r2SCAN meta-GGA gives MgAgInAl [Cm, #8] (lattice fixed to that of MgAgInGa) a phonon-limited resistivity at 300 K of 8.6 μΩ cm.